First-principles data

Within r2SCAN+U, cubic Ga2 Mo3 O12 [Ia$\bar{3}$d, no. 230] is found to have a density of 4.11 g/cm³ and an energy above competing phases of 69 meV/atom.